Simulation summary

Task: estimate the EV93 result for ZnSc4As4S (space group R3m, rhombohedral).
Answer: computed bandgap energy 1.6 eV

Task: estimate the HSE12s result for Zn3S2Se (space group R3m).
Answer: computed bandgap energy 2.9 eV

Q: What does LAK give for β-Zn2V2O7 (space group C2/m)?
A: The computed bandgap energy is 2.5 eV.

Q: What does N12 give for Ra2SrAl2As4 (space group C2/m, monoclinic) (on the lattice of Ba2SrAl2As4)?
A: The computed bandgap energy is 0.0 eV.